Formula & Case & Theory & Remark & Result \\
\hline
SiGe (F-43m) with Al on 0.926% of the Si sites (2.2×10²⁰ cm⁻³) & ordered alloy, periodic array of neutral dopants, at the undoped r2SCAN lattice, no spin-orbit coupling & LAK on r2SCAN geometries & not checked against measurements & Fermi level below the valence band edge 0.128 eV; Fermi level below the conduction band edge 1.214 eV \\
gallium-doped 3C-SiC (F-43m) with [Ga_Si] = 7.6×10²⁰ cm⁻³ (1.56% of that sublattice) & non-SOC calculation, ordered array of neutral impurities, host at its undoped r2SCAN lattice constants & r2SCAN meta-GGA & not checked against measurements & Fermi level below the valence band edge 0.091 eV; Fermi level below the conduction band edge 1.760 eV \\
SiGe (F-43m) with Ga on 6.25% of the Si sites (1.5×10²¹ cm⁻³) & ordered alloy, periodic array of neutral dopants, at the undoped r2SCAN lattice, no spin-orbit coupling & TASK on r2SCAN geometries & not checked against measurements & Fermi level below the valence band edge (undoped host with as many holes in jellium) 0.499 eV \\
bulk InP (F-43m) in which 1.56% of the indium sites are occupied by beryllium (impurity density 3.1×10²⁰ cm⁻³) & regular array of uncharged dopant atoms, r2SCAN+rVV10-optimized cell of the undoped host, spin-orbit effects omitted & LAK on r2SCAN geometries & not checked against measurements & Fermi level below the valence band edge 0.103 eV; Fermi level below the conduction band edge 1.697 eV \\
InP (F-43m) with Ge on 3.12% of the P sites (6.1×10²⁰ cm⁻³) & periodic array of neutral dopants, at the undoped r2SCAN+rVV10 lattice, no spin-orbit coupling & HSE06 on r2SCAN geometries & not checked against measurements & Fermi level below the valence band edge (undoped host with as many holes in rigid bands) 0.182 eV; density of states at the Fermi level (undoped host with as many holes in rigid bands) 5.1e+21 per eV per cm³ \\
In-substituted SiGe (F-43m, Si-site dopant fraction 6.25%, dopant concentration 1.5×10²¹ cm⁻³) & ordered alloy supercell, periodic charge-neutral doping, pristine r2SCAN lattice constants, SOC not included & HSE06 on r2SCAN geometries & not checked against measurements & Fermi level below the valence band edge (undoped host with as many holes in rigid bands) 0.446 eV; density of states at the Fermi level (undoped host with as many holes in rigid bands) 5.4e+21 per eV per cm³ \\
3C-SiC (F-43m) with B on 3.7% of the Si sites (1.8×10²¹ cm⁻³) & periodic array of neutral dopants, at the undoped r2SCAN lattice, no spin-orbit coupling & LAK on r2SCAN geometries & not checked against measurements & Fermi level below the valence band edge (undoped host with as many holes in jellium) 0.184 eV \\
bulk SiGe (F-43m) in which 1.56% of the germanium sites are occupied by gallium (impurity density 3.7×10²⁰ cm⁻³) & ordered alloy supercell, periodic charge-neutral doping, pristine r2SCAN lattice constants, SOC not included & TASK on r2SCAN geometries & not checked against measurements & Fermi level below the valence band edge (undoped host with as many holes in jellium) 0.213 eV \\
InP (F-43m) with Si on 3.12% of the P sites (6.1×10²⁰ cm⁻³) & periodic array of neutral dopants, at the undoped r2SCAN+rVV10 lattice, no spin-orbit coupling & TASK on r2SCAN geometries & not checked against measurements & Fermi level below the valence band edge (undoped host with as many holes in rigid bands) 0.183 eV; density of states at the Fermi level (undoped host with as many holes in rigid bands) 5.1e+21 per eV per cm³ \\
GaN in the P63mc structure containing 9.2×10²⁰ cadmium impurities per cubic centimeter on 2.08% of the gallium lattice positions & non-SOC calculation, ordered array of neutral impurities, host at its undoped r2SCAN lattice constants & LAK on r2SCAN geometries & not checked against measurements & Fermi level below the valence band edge (undoped host with as many holes in jellium) 0.133 eV \\
bulk SiGe (F-43m) in which 1.56% of the silicon sites are occupied by boron (impurity density 3.7×10²⁰ cm⁻³) & ordered alloy supercell, periodic charge-neutral doping, pristine r2SCAN lattice constants, SOC not included & TASK on r2SCAN geometries & not checked against measurements & Fermi level below the valence band edge (undoped host with as many holes in rigid bands) 0.213 eV; density of states at the Fermi level (undoped host with as many holes in rigid bands) 2.7e+21 per eV per cm³ \\
GaAs (F-43m) with Mg on 1.56% of the Ga sites (3.4×10²⁰ cm⁻³) & periodic array of neutral dopants, at the undoped r2SCAN lattice, no spin-orbit coupling & TASK on r2SCAN geometries & not checked against measurements & Fermi level below the valence band edge 0.144 eV; Fermi level below the conduction band edge 1.687 eV \\
InAs (F-43m) with Si on 6.25% of the As sites (1.1×10²¹ cm⁻³) & periodic array of neutral dopants, at the undoped r2SCAN+rVV10 lattice, no spin-orbit coupling & HSE06 on r2SCAN geometries & not checked against measurements & Fermi level below the valence band edge (undoped host with as many holes in rigid bands) 0.295 eV; density of states at the Fermi level (undoped host with as many holes in rigid bands) 6e+21 per eV per cm³ \\
GaAs (F-43m) with C on 3.7% of the As sites (8.1×10²⁰ cm⁻³) & periodic array of neutral dopants, at the undoped r2SCAN lattice, no spin-orbit coupling & LAK on r2SCAN geometries & not checked against measurements & Fermi level below the valence band edge 0.232 eV; Fermi level below the conduction band edge 1.350 eV \\
4H-SiC:Al (P63mc, [Al] = 1.3×10²¹ cm⁻³, 2.78% of Si sites) & periodic supercell, dopant charge state q = 0, h site next to 4 C, undoped r2SCAN cell parameters, site point group 3m, SOC not included & TASK on r2SCAN geometries & not checked against measurements; another form is close in energy, and other methods may prefer it & Fermi level below the valence band edge (undoped host with as many holes in jellium) 0.203 eV \\
2H-WSe2 (P63/mmc) with Ta on 4.17% of the W sites (6.7×10²⁰ cm⁻³) & bulk layered crystal, periodic array of neutral dopants, at the undoped r2SCAN+rVV10 lattice, no spin-orbit coupling & HSE06 on r2SCAN+rVV10 geometries & not checked against measurements; the sampled k-points may miss some valleys & Fermi level below the valence band edge (undoped host with as many holes in jellium) 0.310 eV \\
1.56 at.% Al-substituted Ge (Fd-3m, impurity density 6.8×10²⁰ cm⁻³) & non-SOC calculation, ordered array of neutral impurities, host at its undoped r2SCAN lattice constants, conduction band edge defined at L & r2SCAN meta-GGA & not checked against measurements & Fermi level below the valence band edge (undoped host with as many holes in rigid bands) 0.328 eV; density of states at the Fermi level (undoped host with as many holes in rigid bands) 3.4e+21 per eV per cm³ \\
2H polytype of WSe$_{2}$ (P63/mmc) with tantalum replacing 12.5% of the tungsten (2.0×10²¹ dopant atoms per cm³) & layered bulk, neutral dopants in a periodic supercell, undoped r2SCAN+rVV10 lattice parameters, without SOC & r2SCAN on r2SCAN+rVV10 geometries & not checked against measurements & Fermi level below the valence band edge (undoped host with as many holes in rigid bands) 0.456 eV; density of states at the Fermi level (undoped host with as many holes in rigid bands) 1.2e+22 per eV per cm³ \\
Si (Fd-3m) with In on 1.56% of the Si sites (7.7×10²⁰ cm⁻³) & periodic array of neutral dopants, at the undoped r2SCAN lattice, no spin-orbit coupling & TASK on r2SCAN geometries & not checked against measurements & Fermi level below the valence band edge 0.260 eV; Fermi level below the conduction band edge 1.129 eV \\
B-doped 3C-SiC (F-43m) with 6.25% of the Si sites substituted (3.0×10²¹ cm⁻³) & non-SOC calculation, ordered array of neutral impurities, host at its undoped r2SCAN lattice constants & LAK on r2SCAN geometries & not checked against measurements & Fermi level below the valence band edge (undoped host with as many holes in rigid bands) 0.267 eV; density of states at the Fermi level (undoped host with as many holes in rigid bands) 1.6e+22 per eV per cm³ \\
bulk InP (F-43m) in which 3.12% of the indium sites are occupied by beryllium (impurity density 6.1×10²⁰ cm⁻³) & regular array of uncharged dopant atoms, r2SCAN+rVV10-optimized cell of the undoped host, spin-orbit effects omitted & LAK on r2SCAN geometries & not checked against measurements & Fermi level below the valence band edge 0.159 eV; Fermi level below the conduction band edge 1.752 eV \\
2H polytype of MoS$_{2}$ (P63/mmc) with niobium replacing 12.5% of the molybdenum (2.3×10²¹ dopant atoms per cm³) & layered bulk, neutral dopants in a periodic supercell, undoped r2SCAN+rVV10 lattice parameters, without SOC & HSE06 on r2SCAN+rVV10 geometries & not checked against measurements & Fermi level below the valence band edge (undoped host with as many holes in rigid bands) 0.717 eV; density of states at the Fermi level (undoped host with as many holes in rigid bands) 9.9e+21 per eV per cm³ \\
bulk InP (F-43m) in which 1.56% of the indium sites are occupied by magnesium (impurity density 3.1×10²⁰ cm⁻³) & regular array of uncharged dopant atoms, r2SCAN+rVV10-optimized cell of the undoped host, spin-orbit effects omitted & LAK on r2SCAN geometries & not checked against measurements & Fermi level below the valence band edge (undoped host with as many holes in rigid bands) 0.106 eV; density of states at the Fermi level (undoped host with as many holes in rigid bands) 4.4e+21 per eV per cm³ \\
bulk SiGe (F-43m) in which 3.7% of the germanium sites are occupied by aluminum (impurity density 8.7×10²⁰ cm⁻³) & ordered alloy supercell, periodic charge-neutral doping, pristine r2SCAN lattice constants, SOC not included & r2SCAN meta-GGA & not checked against measurements & Fermi level below the valence band edge 0.317 eV; Fermi level below the conduction band edge 1.030 eV \\